Computed values

| formula | symmetry | system | method | remark | result |
|---|---|---|---|---|---|
| amorphous In-Ga-Zn-O (In:Ga:Zn = 5:1:6) | - | Zn atom (bonded to 4 O; 3.28 Å from the defect) at an O vacancy holding two H (charge 0; as two H on metals; the missing O was bonded to 1 In, 1 Ga and 1 Zn; nearest metals Zn at 1.9 Å, Ga at 1.9 Å, In at 2.3 Å, Zn at 3.4 Å and Zn at 3.5 Å) | LAK on r2SCAN geometries | such values missed their lab check; a learned potential made the glass | QCC C_Q for Zn-67 41.5 MHz |
| 2H-WS2 (P63/mmc) with V on 12.5% of the W sites (2.3×10²¹ cm⁻³) | - | bulk layered crystal, periodic array of neutral dopants, at the undoped r2SCAN+rVV10 lattice, no spin-orbit coupling | r2SCAN on r2SCAN+rVV10 geometries | not checked against measurements | doping-induced valence-band-edge shift ΔE$_{v}$ for the lowest split component (minority spin) -0.865 eV; share of the valence-band-edge spectral weight in its lowest-energy split component (minority spin) 8 %; energy shift on doping of the second-lowest component of the split valence band maximum in the minority-spin channel 0.259 eV; share of the valence-band-edge spectral weight in its second-lowest split component (minority spin) 91 % |
| dissociative electron attachment to gas-phase PH$_{2}$(NH$_{2}$) yielding PH(NH$_{2}$)⁻ + H | - | - | r2SCAN-D4//ωB97X-D3(BJ) | not checked against measurements | thermochemical threshold at 0 K 2.60 eV |
| InGaZnO$_{4}$ (amorphous, low density, 4.75 g/cm³) | - | O atom (bonded to 2 In and 2 Zn; 2.66 Å from the defect) at an O vacancy (charge +2; the missing O was bonded to 3 In and 1 Ga; nearest metals In at 2.0 Å, Ga at 2.2 Å, In at 2.4 Å, In at 2.8 Å and Zn at 3.5 Å) | DFT (r2SCAN) | not checked against measurements; a learned potential made the glass; without the cell's charged background, about 0.2 eV higher per unit of positive charge; with the core hole its sign may differ | O 1s binding energy shift without final-state effects, relative to the O average in the defect-free film 0.45 eV; change in the atom's initial-state O 1s binding energy on introducing the defect 0.20 eV |
| Σ41 (910)[001] symmetric tilt grain boundary in bcc Nb | - | - | DFT (r2SCAN) | may depend on the cell's size | shortest niobium-niobium distance 2.60 Å |
| wurtzite BeO | P63mc | interstitial Li | hybrid DFT (HSE06) | - | shortest Li–O separation, defect charge 0 1.79 Å |
| bare Co(0001) | - | reaction Hf(NMe2)4 → C8H23HfN4* + H* (by C-H scission; Hf(NMe2)4 = tetrakis(dimethylamido)hafnium) at a full inhibitor layer of butanethiol (bound by BuSH → C4H9S* + ½ H2; 6.1 per nm²), less one molecule per cell,, 1.47 nm² cell, gas at 10 Pa | transition-state theory on rev-vdW-DF2//r2SCAN+rVV10 | not checked against measurements; a surface atom is drawn up, over an unknown barrier; from a constrained structure, not a true saddle; the final products' energy is unknown; with estimated vibrations | log₁₀ of the net reaction rate per surface site (s⁻¹) at 150 °C, side reactions ignored -44.7; log₁₀ of the net reaction rate per surface site (s⁻¹) at 250 °C, side reactions ignored -37.2; log₁₀ of the net reaction rate per surface site (s⁻¹) at 350 °C, side reactions ignored -32.1 |
| 4H-SiC | - | missing carbon atom paired with a missing silicon atom, 4H polytype, charge -3, spin 1/2, on the hexagonal site of C and the quasi-cubic site of Si, about Cs symmetry, nucleus: C with 4 Si at 1.87 to 1.90 Å, 4.82 Å from the atom with the most spin, mean of 2 alike | hybrid DFT (HSE06) | - | A$_{iso}$(¹³C) 29.0 MHz; anisotropic ¹³C HFC A$_{aniso}$ (A∥ = A$_{iso}$ + 2A_aniso) 3.05 MHz; ∫(ρ↑ − ρ↓) dV over the atom's Voronoi cell 0.035 electrons; N$_{s}$↑ − N$_{s}$↓ in the atom's PAW sphere 0.004 electrons; PAW-sphere p spin population of the atom 0.015 electrons |
| sapphire (Al$_{2}$O$_{3}$) | - | interstitial nitrogen, charge +2, spin 1/2, about C1 symmetry, nucleus: O with 4 Al at 1.87 to 2.00 Å, 2.32 Å from the atom with the most spin | hybrid DFT (HSE06) | a lower, rearranged state exists | ¹⁷O A-tensor eigenvalue of smallest magnitude -4.17 MHz; ¹⁷O A-tensor eigenvalue of intermediate magnitude -4.23 MHz; principal component of A(¹⁷O) with the largest absolute value -31.9 MHz; core-polarization contribution to the ¹⁷O isotropic hyperfine coupling constant 7.12 MHz |
| copper in place of an ruthenium atom in amorphous Ru$_{80}$P$_{20}$ | - | site-averaged | RPBE on r2SCAN geometries | the same calculation in r2SCAN missed its lab check; a learned potential made the glass; sites were chosen for an easy hop of the host's atom | vacancy-hop activation energy relative to Ru self-diffusion (migration barrier difference minus binding energy) -0.55 eV |
| cubic BAs | F-43m, cubic | phosphorus atom occupying a boron lattice site, q = +1, 1 unpaired spin, defect density 1e20 cm⁻³, without phonon-carrier scattering | r2SCAN + T-matrix and Boltzmann transport | this method missed its lab check on dopants that give free carriers; leaves out scattering by the defect's spin or reorientation; rough, as its electronic state depends on the k-points | lattice thermal conductivity κ$_{L}$ at 300 K in the mass-only approximation for defect scattering 751 W m-1 K-1; LTC at 300 K with the defect modelled solely by changes in interatomic force constants 122 W m-1 K-1 |
| single Mo adatom on bare rutile TiO2(110) | - | no reaction with the surface | r2SCAN+rVV10 | this method missed its lab check; depends on the slab's thickness | adsorption energy relative to the isolated gas-phase atom (positive = exothermic) 2.43 eV |
| free pair of neutral barium and hafnium atoms | - | head-on impact, CM-frame energies, lowest electronic state obtained | scalar-relativistic CCSD(T) | not checked against measurements | distance of closest approach at 1000 eV 0.752 Å |
| amorphous InGaO_x (In/Ga = 1/2) | - | In atom (neighbours O at 2.03, 2.07, 2.09 and 2.13 Å; nearest metal Ga at 3.00 Å; 2.09 Å from the defect) at an O vacancy (charge +1; the missing O was bonded to 2 In and 2 Ga; nearest metals Ga at 1.8 Å, In at 2.1 Å, In at 2.2 Å, Ga at 2.5 Å and Ga at 3.8 Å) | LAK on r2SCAN geometries | not checked against measurements; a learned potential made the glass; the isotropic part lacks core polarization; this form is never the stable one in HSE06 | A$_{iso}$(¹¹⁵In) 219 MHz; ¹¹⁵In hyperfine coupling tensor principal component (smallest in magnitude) 196 MHz; intermediate-magnitude principal value of the ¹¹⁵In hyperfine tensor 203 MHz; principal value of A(¹¹⁵In) with the largest magnitude 259 MHz |
| dehydrated a-SiO$_{2}$ surface carrying free OH groups (1.4 per nm²) alongside strained, exposed Si atoms | - | surface O atom (bonded to H and Si, and to B of the adsorbate; 0.3 Å below the adsorbate-free surface's top heavy atom) beside intact adsorbed BCl3, θ = 0.69 nm⁻² | PBEsol ΔSCF on r2SCAN+rVV10 geometries | its lab check passed, but had no case like this; one small patch, and a learned potential made the glass; the surface is metastable, as it has a lower form; at best metastable, as a reacted form is lower | O 1s binding energy (referenced to the vacuum level of the adsorbate-free surface, calibrated to one measured line) 540.35 eV; O 1s BE shift from the substrate signal 2.18 eV |
| HfCp(NMe2)3 adsorbed on bare Cu2O(111) | - | not dissociated, surface concentration 0.81E14 cm-2 | r2SCAN+rVV10 | partly dissociated, with a bond stretched by over 18%; distant slab atoms move, so it may depend on the cell's size; the surface is metastable, as it has a lower form | adsorption-induced deformation energy of the surface 1.01 eV; ΔE$_{def}$ of the adsorbate 3.20 eV; adsorbate-surface interaction energy relative to the deformed fragments -7.54 eV; nonlocal dispersion component of E$_{ads}$ -1.08 eV |
| Ta | Im-3m, cubic | carbon interstitial migration, p(CH$_{4}$) = p(H$_{2}$) = 1 bar, assuming a dilute solution and no compound formation | PBEsol + harmonic transition-state theory on rescaled r2SCAN geometries and vibrations | the same calculation in r2SCAN missed its lab check on diffusivities; beyond the dilute limit, so only a formal value | base-10 logarithm of the permeability in atoms per meter per second at 100 °C 6.7; base-10 logarithm of the permeability in atoms per meter per second at 400 °C 16.1; base-10 logarithm of the permeability in atoms per meter per second at 800 °C 20.7 |
| the reaction SiH3CH3* → SiH2CH3* + H* on Si-terminated tetragonal MoSi2(112) precovered with 14.5 F per nm² | - | 1.24 nm² cell | rev-vdW-DF2 | this method missed its lab check on clean surfaces' barriers; the layer has a lower arrangement that the search missed; the surface itself rearranges; the layer rearranges into a higher form than its reference, and a lower one may exist; may include a further rebuilding of the surface | transition-state energy relative to the gas-phase reactant 0.57 eV |
| gas-phase reaction SiH(NMe2)3 + H2O → SiH(NMe2)2(OH) + HNMe2 | - | - | transition-state theory on ωB97M(2)//PBE0-D3(BJ) | not checked against measurements; the barrier from the reactants' complex may be much higher | log10 of the pseudo-first-order rate constant in s⁻¹ at 100 Pa of co-reactant and 200 °C -6.0; log10 of the pseudo-first-order rate constant in s⁻¹ at 100 Pa of co-reactant and 300 °C -4.6; log10 of the pseudo-first-order rate constant in s⁻¹ at 100 Pa of co-reactant and 400 °C -3.7 |
| gas-phase dissociative ionization e⁻ + CH2NHMe → CH3NHCH⁺ + H + 2 e⁻ | - | parent molecule: methylaminomethyl radical | CCSD(T)//ωB97X-D3(BJ) | not checked against measurements | thermochemical threshold at 0 K 10.79 eV |
| pristine Mo(110) | - | surface Mo atom (bonded to 10 Mo, and to C and O of the adsorbate; level with the adsorbate-free surface's top heavy atom; one of 3 alike) beside the adsorbed product of the step CoCp(CO)2 → Co(C5H5)(CO)* + CO*, θ = 0.89 nm⁻² | r2SCAN on r2SCAN+rVV10 geometries | the product may have lower forms | initial-state Bader charge of Mo (no core hole) 0.26 e; Bader charge on core-ionised Mo, counting the hole's positive charge -0.18 e; peak-to-peak variation of the initial-state molybdenum 3d5/2 shift among like atoms 0.13 eV |
| O-site vacancy in 2:1 Ga:Zn amorphous oxide (cation atomic ratio) | - | realization no. 1 of the 168-atom cell, electron chemical potential at the CBM, atomic reference ½O$_{2}$ | HSE06 (relaxed in HSE06) | a learned potential made the glass; not checked against measurements | formation plus migration energy for long-range diffusion, from the lowest-energy site, charge state +2 5.21 eV |
| NH$_{2}$/NH-terminated amorphous Si$_{3}$N$_{4}$ (4.3 NH$_{2}$/nm², 4.3 NH/nm²) | - | ZrCl4 adsorbed, slab cell with a surface area of 1.16 nm² | transition-state theory on optB88-vdW//r2SCAN+rVV10 | not checked against measurements; one patch of a glass that a learned potential made; the slab has a lower form | Arrhenius activation energy of molecular desorption at 250 °C 1.93 eV; base-10 logarithm of the rate constant for desorption of the intact molecule in s⁻¹ at 150 °C -5.2; base-10 logarithm of the rate constant for desorption of the intact molecule in s⁻¹ at 250 °C -0.8; base-10 logarithm of the rate constant for desorption of the intact molecule in s⁻¹ at 350 °C 2.2; base-10 logarithm of the rate constant for desorption of the intact molecule in s⁻¹ at 450 °C 4.3 |
| oxygen vacancy (V_O) in amorphous indium gallium zinc oxide with In:Ga:Zn = 2:1:3 | - | E$_{F}$ at the CBM, referenced to ½O$_{2}$ | DD-PBE0 | a learned potential made the glass; not checked against measurements | standard deviation over samples of the lowest formation energy plus long-range migration barrier, charge +2 0.33 eV |